GaAlAs2 (P-4m2) containing 1.4×10²¹ Si atoms/cm³ in place of 12.5% of the Al atoms, ordered alloy, neutral dopants in a periodic supercell, undoped r2SCAN lattice parameters, without SOC
functional: r²SCAN
remark: not checked against measurements
energy of the conduction valley at Γ relative to the band edge (undoped host): 0.074 eV
change on doping in the energy of the conduction valley at Γ relative to the band edge: -0.059 eV
energy of the conduction valley at 0.94 of the way from Γ to M relative to the band edge (undoped host): 0.303 eV
change on doping in the energy of the conduction valley at 0.94 of the way from Γ to M relative to the band edge: -0.007 eV

Be-doped GaAlAs2 (P-4m2, 6.25% of Al sites substituted, 6.8×10²⁰ cm⁻³), ordered alloy, neutral dopants in a periodic supercell, undoped r2SCAN lattice parameters, without SOC
functional: LAK on r2SCAN geometries
remark: not checked against measurements
energy of the conduction valley at Γ relative to the band edge (undoped host): 0.143 eV
change on doping in the energy of the conduction valley at Γ relative to the band edge: 0.005 eV
energy of the conduction valley at 0.94 of the way from Γ to M relative to the band edge (undoped host): 0.248 eV
change on doping in the energy of the conduction valley at 0.94 of the way from Γ to M relative to the band edge: 0.015 eV